Computed values

- Al at the coincidence interface of Rh(111) with two sheets of graphene, lowest-energy site, 1 solute per 0.81 nm², 13:16 surface-cell match, 13.9° rotation, graphene strained -1.6% and -1.6%: r²SCAN+rVV10 (remark: an idealized interface, with no sites tried inside the graphene) closest Al-Rh separation at the solute atom 2.60 angstrom, Bader charge of the Al solute 2.20 e, aluminum solute atomic volume from Voronoi analysis 13.2 Å^3